DD-RSH-CAM run on diamond (C), Na interstitial (remark: the carriers may be the host's own; a lower state may be missing; this method missed its lab check on levels) finished: E_ZPL (hole capture, initial charge 0) = 4.09 eV, d_FC (hole capture, initial charge state 0) = 1.29 eV, mean phonon energy ħω for hole capture at q = 0 = 59 meV, lower bound on the Huang–Rhys factor S for hole capture in charge state 0 = 21.7, classical barrier ΔE_b for non-radiative hole capture in the 0 charge state = 1.53 eV, PL peak position for radiative hole capture by the 0 charge state = 2.81 eV
DD-RSH-CAM run on rutile TiO2, Mo substitutional on Ti finished: E_ZPL (hole capture, initial charge +1) = 2.32 eV, d_FC (hole capture, initial charge state +1) = 1.15 eV, mean phonon energy ħω for hole capture at q = +1 = 79 meV, lower bound on the Huang–Rhys factor S for hole capture in charge state +1 = 14.7, classical barrier ΔE_b for non-radiative hole capture in the +1 charge state = 0.29 eV, PL peak position for radiative hole capture by the +1 charge state = 1.16 eV
r2SCAN+rVV10 with HSE06 band edges run on 3R-MoS2, B interstitial (remark: a lower state may be missing; a charge may not be stable) finished: no-phonon line energy for electron trapping by the defect in charge state 0 = 0.72 eV, Franck–Condon shift for electron capture at charge 0 = 0.05 eV, full width at half maximum of the emission band at room temperature for electron capture at charge 0 = 0.12 eV
HSE06 run on CuAu-ordered Ga0.5Al0.5As (P-4m2), Cu substitutional on Al, chemically ordered alloy (remark: may be too deep; this method missed its lab check on levels) finished: no-phonon line energy for electron trapping by the defect in charge state -1 = 0.84 eV, Franck–Condon shift for electron capture at charge -1 = 0.13 eV, average phonon energy for electron capture in charge state -1 = 32 meV, lower bound on the electron–phonon coupling strength (Huang–Rhys S) for electron capture at defect charge -1 = 4.0, classical CC-diagram barrier to nonradiative electron trapping by a defect of charge -1 = 0.99 eV, PL peak position for radiative electron capture by the -1 charge state = 0.71 eV
HSE06 run on rhombohedral BaTiO3, La substitutional on Ti (remark: not checked against measurements) finished: no-phonon line energy for electron trapping by the defect in charge state 0 = 3.72 eV, Franck–Condon shift for electron capture at charge 0 = 1.31 eV, average phonon energy for electron capture in charge state 0 = 52 meV, lower bound on the electron–phonon coupling strength (Huang–Rhys S) for electron capture at defect charge 0 = 25.1, classical CC-diagram barrier to nonradiative electron trapping by a defect of charge 0 = 1.10 eV, PL peak position for radiative electron capture by the 0 charge state = 2.40 eV
HSE06 run on 4H-SiC, B substitutional on C, Wyckoff 2a site, 4-fold coordinated by Si, mean neighbour distance 1.89 Å (remark: a charge may not be stable; not checked against measurements) finished: no-phonon line energy for electron trapping by the defect in charge state 0 = 2.54 eV, Franck–Condon shift for electron capture at charge 0 = 0.41 eV, average phonon energy for electron capture in charge state 0 = 87 meV, lower bound on the electron–phonon coupling strength (Huang–Rhys S) for electron capture at defect charge 0 = 4.7, classical CC-diagram barrier to nonradiative electron trapping by a defect of charge 0 = 2.76 eV, PL peak position for radiative electron capture by the 0 charge state = 2.13 eV
HSE06 run on zinc-blende GaP (F-43m), Ni on Ga's site (remark: this method missed its lab check on levels) finished: E_ZPL (hole capture, initial charge -2) = 1.68 eV, d_FC (hole capture, initial charge state -2) = 0.16 eV, mean phonon energy ħω for hole capture at q = -2 = 29 meV, lower bound on the Huang–Rhys factor S for hole capture in charge state -2 = 5.5, classical barrier ΔE_b for non-radiative hole capture in the -2 charge state = 3.63 eV, PL peak position for radiative hole capture by the -2 charge state = 1.52 eV
HSE06 run on zinc-blende AlP (F-43m), Ta interstitial (remark: a lower state may be missing; this method missed its lab check on levels) finished: E_ZPL (hole capture, initial charge +1) = 1.31 eV, d_FC (hole capture, initial charge state +1) = 0.19 eV, mean phonon energy ħω for hole capture at q = +1 = 47 meV, lower bound on the Huang–Rhys factor S for hole capture in charge state +1 = 4.0, classical barrier ΔE_b for non-radiative hole capture in the +1 charge state = 1.68 eV, PL peak position for radiative hole capture by the +1 charge state = 1.12 eV
r2SCAN+rVV10 with HSE06 band edges run on ordered InAs0.25P0.75 (P-43m), B interstitial, chemically ordered alloy (remark: a lower state may be missing) finished: no-phonon line energy for electron trapping by the defect in charge state +3 = 0.86 eV
r2SCAN with HSE06 band edges run on cubic CaF2, Ga substitutional on Ca (remark: this method missed its lab check on levels) finished: E_ZPL (hole capture, initial charge -1) = 5.41 eV, d_FC (hole capture, initial charge state -1) = 2.06 eV, mean phonon energy ħω for hole capture at q = -1 = 39 meV, lower bound on the Huang–Rhys factor S for hole capture in charge state -1 = 52.6, classical barrier ΔE_b for non-radiative hole capture in the -1 charge state = 1.36 eV, PL band width W(300 K) for hole capture by the -1 state = 0.84 eV
r2SCAN with HSE06 band edges run on β-MoSi2 (P6222), S on Si's site (remark: an unsure finite-size correction; a charge may not be stable; this method missed its lab check on levels) finished: no-phonon line energy for electron trapping by the defect in charge state +1 = 0.30 eV
DD-RSH-CAM run on 2H-WS2, In substitutional on W (remark: this method missed its lab check on levels) finished: no-phonon line energy for electron trapping by the defect in charge state 0 = 1.20 eV, Franck–Condon shift for electron capture at charge 0 = 0.06 eV, PL peak position for radiative electron capture by the 0 charge state = 1.14 eV, full width at half maximum of the emission band at room temperature for electron capture at charge 0 = 0.13 eV